At the r²SCAN level, aluminium nitride (AlN) (P6<sub>3</sub>mc) (wurtzite phase, tensile loading in the [0001] direction under 8 GPa constant confining pressure, remaining stresses relaxed, stress and strain measured from the hydrostatically compressed state) shows an interatomic distance of the most elongated Al-N neighbor pair at 0% strain in tension of 1.877 Å, an interatomic distance of the most elongated Al-N neighbor pair at 1% strain in tension of 1.884 Å, an interatomic distance of the most elongated Al-N neighbor pair at 2.5% strain in tension of 1.897 Å, an interatomic distance of the most elongated Al-N neighbor pair at 5% strain in tension of 1.922 Å, an interatomic distance of the most elongated Al-N neighbor pair at 7.5% strain in tension of 1.955 Å and an interatomic distance of the most elongated Al-N neighbor pair at 10% strain in tension of 1.993 Å.